Q: What does ωB97M-V//r²SCAN+rVV10 give for O<sub>2</sub> at the clean hexagonal La<sub>2</sub>O<sub>3</sub>(0001) surface (coverage 0.83 per nm², intact) (remark: not checked against measurements)?
A: The ΔE<sub>ads</sub> (negative means binding) is -0.15 eV.